Computed values

Calculations on SnGeC14 (P-4m2) with DFT-PBEsol yield a directionally averaged hole effective mass (harmonic mean) of 0.366 mₑ.

Calculations on MgTe3Zn2 (Imm2) (under biaxial strain of +1% in the (001) plane) with DFT-PBEsol yield a directionally averaged hole effective mass (harmonic mean) of 0.246 mₑ, a strain energy of 0.962 meV/atom and a mean biaxial stress (tension positive) of 0.515 GPa.

With DFT (r2SCAN), we obtain for LiAgF4 (P21/c) (remark: doubtful) a directionally averaged hole effective mass (harmonic mean) of 4.420 mₑ.

Calculations on B6O (R-3m) (-1.6% uniaxial strain along [1-100]) with r2SCAN+rVV10 (remark: doubtful) yield a directionally averaged hole effective mass (harmonic mean) of 0.518 mₑ.

With DFT (r2SCAN), we obtain for HfO6Sr2Ti (Amm2) (remark: doubtful) a directionally averaged hole effective mass (harmonic mean) of 1.354 mₑ.

With GLLB-SC, we obtain for HgS2Se2Zn3 (Amm2) a directionally averaged hole effective mass (harmonic mean) of 0.279 mₑ.

Calculations on GeHf2O6 (C222) (at 2 GPa) with DFT-PBEsol (remark: doubtful) yield a directionally averaged hole effective mass (harmonic mean) of 2.916 mₑ.

Calculations on MgCd2ZnS4 (P3m1) (+1.6% uniaxial strain along [11-20], other dimensions held) with DFT (LDA) yield a directionally averaged hole effective mass (harmonic mean) of 0.443 mₑ.

With DFT-PBEsol, we obtain for Mg5S4Se4Zn3 (Cm) a directionally averaged hole effective mass (harmonic mean) of 0.513 mₑ.

Calculations on monoclinic HfO2 (-4.5% biaxial strain in (010), no Poisson relaxation) with WC yield a directionally averaged hole effective mass (harmonic mean) of 1.082 mₑ.

With RPBE, we obtain for ordered AlP0.75As0.25 (R3m) a directionally averaged hole effective mass (harmonic mean) of 0.350 mₑ.

With DFT-PBEsol, we obtain for AgCl4Cs2Li (P4mm) a directionally averaged hole effective mass (harmonic mean) of 1.624 mₑ.

With DFT-PBEsol, we obtain for ordered Ge1.5Si1.5N4 (P-6) (+1.6% biaxial strain in (0001), no Poisson relaxation) (remark: doubtful) a directionally averaged hole effective mass (harmonic mean) of 2.716 mₑ.

Calculations on AlInO3 (R3m) (at the lattice parameters of GaAlO3) with DFT (LDA) (remark: doubtful) yield a directionally averaged hole effective mass (harmonic mean) of 1.361 mₑ.

Calculations on GeMgN4SiSn (Cm) (+2% biaxial strain in (001), no Poisson relaxation) with DFT-PBEsol (remark: doubtful) yield a directionally averaged hole effective mass (harmonic mean) of 0.640 mₑ.

With GFN1-xTB (tight binding), we obtain for C6Si5Sn (P3m1) (uniaxially strained by +3% along [11-20]) a directionally averaged hole effective mass (harmonic mean) of 1.153 mₑ, a strain energy of 10.81 meV/atom and a uniaxial tensile stress (negative in compression) of 9.835 GPa.

With optB88-vdW, we obtain for C2N2Se2Sr (C2/c) (at the lattice parameters of SrC2N2S2) (remark: doubtful) a directionally averaged hole effective mass (harmonic mean) of 1.442 mₑ.

Calculations on ordered Si0.625Ge0.375 (P-43m) (under biaxial strain of +2.4% in the (111) plane) with DFT-PBE yield a directionally averaged hole effective mass (harmonic mean) of 0.151 mₑ, a strain energy of 14.01 meV/atom and a mean biaxial stress (tension positive) of 4.143 GPa.

Calculations on SrPbAsI (Pmm2) with GLLB-SC yield a directionally averaged hole effective mass (harmonic mean) of 0.827 mₑ.

With DFT (r2SCAN), we obtain for Al3N8Ta3 (Pm) (under biaxial strain of +1.5% in the (001) plane) a directionally averaged hole effective mass (harmonic mean) of 1.366 mₑ.

Calculations on ordered Mg0.5Cd0.5Te (P3m1) (under biaxial strain of -1.5% in the (0001) plane) with DFT-PBEsol yield a directionally averaged hole effective mass (harmonic mean) of 0.280 mₑ, a strain energy of 3.379 meV/atom and a mean biaxial stress (tension positive) of -1.027 GPa.

Calculations on Hf2O6Ti (I4/mmm) (at 4 GPa) with GLLB-SC (remark: doubtful) yield a directionally averaged hole effective mass (harmonic mean) of 0.713 mₑ.

Calculations on Ca2SrTi3O9 (Amm2) with DFT-PBEsol yield a directionally averaged hole effective mass (harmonic mean) of 1.194 mₑ.

With DFT-PBE, we obtain for BaO6SrZr2 (Pmm2) (remark: doubtful) a directionally averaged hole effective mass (harmonic mean) of 1.462 mₑ.